First-principles data

Formula, Space group, Functional, Remark, Formation energy referenced to the Fm-3m phases of NaF and NaBr [meV/atom]
Na2BrF, No. 123, GGA-PBEsol, doubtful: the cell and its end members may not have kept one structure, 204.4
Na4BrF3, No. 221, r²SCAN, doubtful: it includes the strain energy of another functional's geometry, 226.2